According to r²SCAN, rock-salt ScS (space group Fm-3m) (+2.25% uniaxial strain along [110], other dimensions held) has an electronic DOS in a window of about ±0.2 eV centered on the Fermi energy of 0.530 states/eV per atom, an average band velocity magnitude at E_F of 7.217 10⁵ m/s, an E(ε) − E(0) of 5.044 meV/atom and a σ_uniaxial (tensile > 0) of 3.930 GPa.